HSE06 run on GaAs (gallium monoarsenide), zinc–gallium complex (Zn_Ga–Ga_As), charge 0, spin 1/2, about Cs symmetry, nucleus: Ga with 4 As at 2.45 to 2.46 Å, 6.16 Å from the atom with the most spin, mean of 2 alike (remark: probably depends on the cell's size; the isotropic part lacks core polarization) finished: principal ⁶⁹Ga hyperfine value (smallest in size) = 4.77 MHz, principal ⁶⁹Ga hyperfine value (middle in size) = 5.49 MHz, principal ⁶⁹Ga hyperfine value (largest in size) = 23.2 MHz
HSE06 run on β-Ga2O3 [C2/m], Li on Ga's site next to a vacancy of O, charge +1, spin 1/2, on the Ga site with 4 O at a mean 1.84 Å and the O site with 3 Ga at a mean 1.91 Å, about C1 symmetry, nucleus: Ga with 6 O at 1.92 to 2.07 Å, 2.03 Å from the atom with the most spin (remark: the isotropic part lacks core polarization) finished: principal ⁶⁹Ga hyperfine value (smallest in size) = -49.6 MHz, principal ⁶⁹Ga hyperfine value (middle in size) = -50.1 MHz, principal ⁶⁹Ga hyperfine value (largest in size) = -51.1 MHz
HSE06 run on GaN (gallium mononitride), beryllium–arsenic complex (Be_Ga–As_N), charge 0, spin 1/2, about Cs symmetry, nucleus: Ga with 4 N at 1.94 to 1.95 Å, 4.77 Å from the atom with the most spin, mean of 2 alike (remark: the isotropic part lacks core polarization) finished: principal ⁶⁹Ga hyperfine value (smallest in size) = 19.7 MHz, principal ⁶⁹Ga hyperfine value (middle in size) = 20.5 MHz, principal ⁶⁹Ga hyperfine value (largest in size) = 35.2 MHz